Computed values

Task: estimate the DFT-r2SCAN result for La₂CoCu (P2₁/m).
Answer: elastic constant (C44) 16.4 GPa, elastic constant (C55) 10.8 GPa, elastic constant (C66) 19.7 GPa, elastic constant (C15) -3.8 GPa, elastic constant (C25) -1.5 GPa and elastic constant (C35) 0.0 GPa

Task: estimate the DFT-r2SCAN result for Sc₃Ir₂ (P3̄m1).
Answer: elastic constant (C11) 181 GPa, elastic constant (C12) 97.4 GPa, elastic constant (C13) 106 GPa, elastic constant (C33) 167 GPa, elastic constant (C44) 57.0 GPa and elastic constant (C14) -17.7 GPa

Q: What does r2SCAN+rVV10 give for HgAsP (P1̄)?
A: The elastic constant (C44) is 7.3 GPa, the elastic constant (C55) is 9.3 GPa, the elastic constant (C66) is 44.9 GPa, the elastic constant (C14) is -1.5 GPa, the elastic constant (C15) is -0.4 GPa and the elastic constant (C16) is 5.5 GPa.

Q: What does DFT-r2SCAN give for BaZrGe₃O₉ (P6̄c2)?
A: The elastic constant (C11) is 140 GPa, the elastic constant (C12) is 59.4 GPa, the elastic constant (C13) is 74.6 GPa, the elastic constant (C33) is 175 GPa and the elastic constant (C44) is 38.4 GPa.

Q: What does DFT-r2SCAN give for ScPdSi2 (Cmcm)?
A: The elastic constant (C11) is 169 GPa, the elastic constant (C12) is 77.2 GPa, the elastic constant (C13) is 95.7 GPa, the elastic constant (C22) is 252 GPa, the elastic constant (C23) is 121 GPa and the elastic constant (C33) is 201 GPa.

Task: estimate the DFT-r2SCAN result for AgMn₂S₄ (Fd3̄m).
Answer: elastic constant (C11) 90.1 GPa, elastic constant (C12) 73.3 GPa and elastic constant (C44) 31.5 GPa

Q: What does r2SCAN+rVV10 give for C17H11NO (P-1)?
A: The elastic constant (C45) is -3.7 GPa, the elastic constant (C46) is 1.6 GPa and the elastic constant (C56) is -2.0 GPa.

Task: estimate the DFT-r2SCAN result for Rb₂Sn(IO₃)₆ (R3̄).
Answer: elastic constant (C11) 62.9 GPa, elastic constant (C12) 19.2 GPa, elastic constant (C13) 8.1 GPa, elastic constant (C33) 52.2 GPa, elastic constant (C44) 20.5 GPa and elastic constant (C14) -1.5 GPa